DFT results

HSE06-D3(BJ)//r2SCAN+rVV10 run on amorphous HfO2 with 6.7 OH per nm², reaction C2H5* + H2O → C2H6O + H* at a full inhibitor layer of iodoethane (bound by EtI → C2H5* + I*; 1.7 per nm²), 1.19 nm² cell (remark: r2SCAN+rVV10 missed its lab check on layers' densities and losses; one patch of a glass that a learned potential made) finished: energy barrier with respect to the adsorbed state = 2.02 eV, apparent activation energy relative to the separated reactants = 1.31 eV, energy of the adsorbed products relative to the separated reactants = -0.72 eV
transition-state theory on r2SCAN+rVV10 run on bare tungsten(110), reaction Ru(EtCp)2 → C14H17Ru* + H* (by C-H scission; Ru(EtCp)2 = bis(ethylcyclopentadienyl)ruthenium) at a full inhibitor layer of butanethiol (bound by BuSH → C4H9S* + ½ H2; 6.1 per nm²), 10 Pa gas pressure, 1.48 nm² cell (remark: not checked against measurements; from a constrained structure, not a true saddle; the final products' energy is unknown; with estimated vibrations) finished: log10 of the net turnover frequency in s⁻¹ at 150 °C, neglecting competing reactions = -63.6, log10 of the net turnover frequency in s⁻¹ at 250 °C, neglecting competing reactions = -51.8, log10 of the net turnover frequency in s⁻¹ at 350 °C, neglecting competing reactions = -43.7
r2SCAN+rVV10 run on a-SiO₂ with a surface OH coverage of 4.1 per nm², dicarbonyl(methylcyclopentadienyl)(nitrosyl)molybdenum adsorbed on a full inhibitor layer of bis(dimethylamino)dimethylsilane (bound by SiMe2(NMe2)2 + H* → SiC4H12N* + C2H7N; 2.1 per nm²), supercell area of 1.45 nm² (remark: not checked against measurements; one patch of a glass that a learned potential made; the slab has a lower form) finished: energy of molecular adsorption, with negative values meaning bound = -0.77 eV
r2SCAN+rVV10 run on bare NiAl(110), reaction Hf(NMe2)4 → Hf(NMe2)3* + NMe2* (Hf(NMe2)4 = tetrakis(dimethylamido)hafnium) at a full inhibitor layer of butanethiol (bound by BuSH → C4H9S* + ½ H2; 6.5 per nm²), 0.92 nm² cell (remark: a surface atom is drawn up, over an unknown barrier; an inhibitor lifts off the surface, over an unknown barrier; an unconfirmed saddle; includes a rearrangement of the surface) finished: q_Bader of the reacting Ni atom at the transition state = 0.25 e, q_Bader of the reacting Hf atom at the transition state = 2.28 e, q_Bader of the reacting N atom at the transition state = -1.14 e
transition-state theory on rev-vdW-DF2//r2SCAN+rVV10 run on rutile SnO₂(110), hydroxylated (terminal OH: 4.7 nm⁻², bridging OH: 4.7 nm⁻²), reaction O-H* + MoCl5 → O-MoCl4* + HCl, 10 Pa gas pressure, 1.29 nm² cell (remark: this method missed its lab check on sticking probabilities; includes a surface proton's move; other bonds change too; sensitive to the slab's thickness; the saddle may be that of another motion) finished: log10 of the net turnover frequency in s⁻¹ at 150 °C, neglecting competing reactions = 4.1, log10 of the net turnover frequency in s⁻¹ at 250 °C, neglecting competing reactions = 4.1, log10 of the net turnover frequency in s⁻¹ at 350 °C, neglecting competing reactions = 4.1, log10 of the net turnover frequency in s⁻¹ at 450 °C, neglecting competing reactions = 4.1
transition-state theory on HSE06-D3(BJ)//r2SCAN+rVV10 run on a-InGaZnO₄ with a surface OH coverage of 6.9 per nm², reaction Ru(PhEt)(Et-chd) → Ru(PhEt)* + Et-chd (Ru(PhEt)(Et-chd) = (1-ethyl-1,4-cyclohexadiene)(ethylbenzene)ruthenium), 10 Pa gas pressure, 1.16 nm² cell (remark: r2SCAN+rVV10 missed its lab check on sticking probabilities; a lower path may exist; crowded by its periodic images; one patch of a glass that a learned potential made; the saddle may be that of another motion; the slab has a lower form; with estimated vibrations) finished: log10 of the net turnover frequency in s⁻¹ at 150 °C, neglecting competing reactions = -6.6, log10 of the net turnover frequency in s⁻¹ at 250 °C, neglecting competing reactions = -5.2, log10 of the net turnover frequency in s⁻¹ at 350 °C, neglecting competing reactions = -4.6, log10 of the net turnover frequency in s⁻¹ at 450 °C, neglecting competing reactions = -4.1
transition-state theory on optB88-vdW//r2SCAN+rVV10 run on bare ruthenium(0001), reaction [C5H7O2]* + HfCp2Me2 → Me* + [C5H7O2]Hf(C5H5)2Me* (HfCp2Me2 = bis(cyclopentadienyl)dimethylhafnium) at a full inhibitor layer of acetylacetone (enol) (bound by Hacac → C5H7O2* + ½ H2; 2.5 per nm²), less one molecule per cell,, 10 Pa gas pressure, 1.57 nm² cell (remark: not checked against measurements; from a constrained structure, not a true saddle; the product can fall back, so it assumes a further step that takes 1 s; with estimated vibrations) finished: log10 of the net turnover frequency in s⁻¹ at 150 °C, neglecting competing reactions = 3.1, log10 of the net turnover frequency in s⁻¹ at 250 °C, neglecting competing reactions = 1.3, log10 of the net turnover frequency in s⁻¹ at 350 °C, neglecting competing reactions = -1.1
r2SCAN+rVV10 run on bare copper(111), reaction RuO4 → RuO3* + O* at a full inhibitor layer of butyl(dimethylamino)dimethylsilane (bound by SiMe2(nBu)(NMe2) → SiC8H20N* + ½ H2; 1.3 per nm²), less one molecule per cell,, supercell area of 1.48 nm² finished: q_Bader of the reacting Ru atom at the transition state = 1.45 e, q_Bader of the reacting O atom at the transition state = -1.02 e
transition-state theory on optB88-vdW//r2SCAN+rVV10 run on a-Ta₂O₅ with a surface OH coverage of 4.7 per nm², reaction MoCp2H2 → MoH(C5H5)2* + H* (MoCp2H2 = bis(cyclopentadienyl)dihydridomolybdenum), 10 Pa gas pressure, 1.27 nm² cell (remark: r2SCAN+rVV10 missed its lab check on sticking probabilities; one patch of a glass that a learned potential made; the slab has a lower form; with estimated vibrations) finished: log10 of the first-order rate constant for reaction of the adsorbed species, in s⁻¹, at 250 °C = -3.3
RPBE//r2SCAN+rVV10 run on clean distorted cubic-phase TaN(100), reaction pyridine → C5H4N* + H* (by C-H scission, with the H going to the surface's N), supercell area of 1.54 nm² (remark: r2SCAN+rVV10 missed its lab check on barriers; a structure isn't fully relaxed; its electronic state is in doubt; the ideal slab's distortion is peculiar to this cell) finished: energy barrier with respect to the adsorbed state = 1.74 eV, apparent activation energy relative to the separated reactants = 1.16 eV
r2SCAN+rVV10 run on clean TiN(100), reaction [C6H6N]* + LaCp3 → C5H5* + [C6H6N]La(C5H5)2 (LaCp3 = tris(cyclopentadienyl)lanthanum) at a full inhibitor layer of aniline (bound by aniline → C6H6N* + ½ H2; 4.5 per nm²), supercell area of 1.78 nm² (remark: not checked against measurements; an inhibitor lifts off the surface, over an unknown barrier; from a constrained structure, not a true saddle; its electronic state is in doubt) finished: apparent activation energy relative to the separated reactants = 2.30 eV, energy barrier with respect to the adsorbed state = 3.12 eV
r2SCAN+rVV10 run on bare cobalt(0001), dichlorobis(cyclopentadienyl)hafnium adsorbed, supercell area of 0.84 nm² (remark: crowded by its periodic images; the adsorbed molecule has a nearly broken bond) finished: adsorption-induced change in cell dipole moment, positive with the positive end outward = 0.72 e Å, work function change ΔΦ on adsorption = -1.56 eV, ΔZPE for adsorption = -0.13 eV, adsorption entropy from harmonic vibrational frequencies at 250 °C and 1 bar = -196 J/(mol K)
transition-state theory on rev-vdW-DF2//r2SCAN+rVV10 run on (OH + H)/Si(100)-(2×1) (1 OH and 1 H per dimer, all OH on the same side of the row), methoxo(methyl)bis(methylcyclopentadienyl)hafnium adsorbed, 10 Pa gas pressure, 1.18 nm² cell (remark: not checked against measurements) finished: log10 θ_mol,eq (fractional, non-reactive) at 250 °C = -7.8
transition-state theory on optB88-vdW//r2SCAN+rVV10 run on a-Al₂O₃ with a surface OH coverage of 7.2 per nm², bis(2,4-dimethylpentadienyl)ruthenium adsorbed, 10 Pa gas pressure, 2.22 nm² cell (remark: not checked against measurements; one patch of a glass that a learned potential made; the slab has a lower form) finished: log10 θ_mol,eq (fractional, non-reactive) at 250 °C = -2.2
r2SCAN+rVV10 run on bare molybdenum(110), reaction Mo(CO)6 → Mo(CO)5* + CO* at a full inhibitor layer of butanethiol (bound by BuSH → C4H9S* + ½ H2; 5.9 per nm²), supercell area of 1.54 nm² (remark: not checked against measurements; a higher saddle may lie on the way; the inhibitors move aside, over an unknown barrier; the top is only an upper limit; the top may be a constrained point on the way into the layer) finished: apparent activation energy relative to the separated reactants = 1.32 eV, increase in TS energy caused by the inhibitor, relative to the uninhibited surface, each at its best site = 6.63 eV
transition-state theory on r2SCAN+rVV10 run on hydroxylated (0001) face of hexagonal wurtzite ZnO with OH in bridging positions at 5.6 groups per nm², reaction O-[C3H9Si]* + HfCl4 → O-HfCl3* + [C3H9Si]Cl at a full inhibitor layer of (dimethylamino)trimethylsilane (bound by SiMe3(NMe2) + H* → SiC3H9* + C2H7N; 2.8 per nm²), less one molecule per cell,, 10 Pa gas pressure, 1.44 nm² cell (remark: not checked against measurements; an unconfirmed saddle; the polar slab has an unscreened field; with estimated vibrations) finished: log10 of the pre-exponential factor for the reaction from the adsorbed state in s⁻¹ at 250 °C = 13.1, log10 of the first-order rate constant for reaction of the adsorbed species, in s⁻¹, at 250 °C = -10.0
transition-state theory on rev-vdW-DF2//r2SCAN+rVV10 run on bare platinum(111), reaction Hf(OiPr)4 → Hf(OiPr)3* + OiPr* (Hf(OiPr)4 = tetraisopropoxohafnium), 10 Pa gas pressure, 1.67 nm² cell (remark: this method missed its lab check on sticking probabilities; its electronic state is in doubt; the product can fall back, so it assumes a further step that takes 1 s; the saddle may be that of another motion; with estimated vibrations) finished: log10 of the net turnover frequency in s⁻¹ at 150 °C, neglecting competing reactions = -4.4, log10 of the net turnover frequency in s⁻¹ at 250 °C, neglecting competing reactions = -3.2, log10 of the net turnover frequency in s⁻¹ at 350 °C, neglecting competing reactions = -2.4, log10 of the net turnover frequency in s⁻¹ at 450 °C, neglecting competing reactions = -3.4
transition-state theory on HSE06-D3(BJ)//r2SCAN+rVV10 run on amorphous WO3 with 4.1 OH per nm² (a model of tungsten's native oxide), carrying the product of O-H* + RuCp2 → O-Ru(C5H5)* + CpH, reaction Ru(C5H5)* + H2 → RuH(C5H5)* + H* (with that H on an atom that held the fragment), 10 Pa gas pressure, 1.46 nm² cell (remark: not checked against measurements; one patch of a glass that a learned potential made; the path was followed in a higher electronic state; the precursor's own reaction is doubtful) finished: log10 of the first-order rate constant for reaction of the adsorbed species, in s⁻¹, at 250 °C = -0.2
HSE06-D3(BJ)//r2SCAN+rVV10 run on (0001) surface of wurtzite CoO bearing 5.7 bridging OH groups per square nanometre, representing cobalt native oxide, reaction O-H* + Ru(cymene)(chd) → O-Ru(chd)(cymene·H)* (Ru(cymene)(chd) = (1,3-cyclohexadiene)(p-cymene)ruthenium), supercell area of 1.40 nm² (remark: r2SCAN+rVV10 missed its lab check on barriers; a lower path may exist) finished: energy barrier with respect to the adsorbed state = 2.22 eV, apparent activation energy relative to the separated reactants = 1.00 eV
HSE06-D3(BJ)//r2SCAN+rVV10 with a ωB97M-V cluster correction run on Ge(100) (2×1) reconstructed surface with every dimer atom capped by one H, reaction Ge-H* + MoCl5 → Ge-MoCl4* + HCl, supercell area of 1.28 nm² (remark: not checked against measurements) finished: energy of the adsorbed products relative to the separated reactants = -1.27 eV, E(separated products) − E(separated reactants) = -0.99 eV, desorption energy of the gaseous by-product = 0.28 eV
transition-state theory on optB88-vdW//r2SCAN+rVV10 run on β-Si₃N₄(0001) surface with OH and NH densities of 6.0 and 6.0 nm⁻², respectively, reaction O-H* + MoCl5 → O-MoCl4* + HCl at a full inhibitor layer of bis(dimethylamino)dimethylsilane (bound by SiMe2(NMe2)2 + H* → SiC4H12N* + C2H7N; 2.0 per nm²), 10 Pa gas pressure, 1.50 nm² cell (remark: not checked against measurements; the slab has a lower form; with estimated vibrations) finished: log10 of the net turnover frequency in s⁻¹ at 250 °C, neglecting competing reactions = -16.2, log10 of the net turnover frequency in s⁻¹ at 400 °C, neglecting competing reactions = -12.7, log10 of the net turnover frequency in s⁻¹ at 550 °C, neglecting competing reactions = -10.5
transition-state theory on r2SCAN+rVV10 run on hydroxylated monoclinic ZrO2(-111), with 4.5 bridging OH per nm², reaction C2H5O* + H2O → EtOH + OH* at a full inhibitor layer of ethanol (bound by EtOH + OH* → C2H5O* + H2O; 4.5 per nm²), 1.33 nm² cell, gas at 10 Pa (remark: this method missed its lab check on layers' densities and losses; a lower path may exist; other bonds change too) finished: log10 of the net turnover frequency in s⁻¹ at 150 °C, neglecting competing reactions = 0.2, log10 of the net turnover frequency in s⁻¹ at 250 °C, neglecting competing reactions = 2.9, log10 of the net turnover frequency in s⁻¹ at 350 °C, neglecting competing reactions = 3.2, log10 of the net turnover frequency in s⁻¹ at 450 °C, neglecting competing reactions = 3.1
optB88-vdW//r2SCAN+rVV10 run on chlorine-passivated Si₀.₅Ge₀.₅(100)-(2×1) surface with a single Cl on every dimer atom, PH3 adsorbed, supercell area of 1.22 nm² (remark: not checked against measurements; one random arrangement of the alloy) finished: energy of molecular adsorption, with negative values meaning bound = -0.20 eV
rev-vdW-DF2//r2SCAN+rVV10 run on Ru(0001) surface covered by disordered RuO₂ with 3.8 OH/nm² (Ru native-oxide model), reaction O-H* + Mo(NtBu)2(NMe2)2 → O-Mo(NtBu)(NHtBu)(NMe2)2* (Mo(NtBu)2(NMe2)2 = bis(tert-butylimido)bis(dimethylamido)molybdenum), supercell area of 1.57 nm² (remark: r2SCAN+rVV10 missed its lab check on barriers; a structure isn't fully relaxed; includes a change of the surface's moments; its electronic state is in doubt; one patch of a glass that a learned potential made) finished: energy barrier with respect to the adsorbed state = 0.84 eV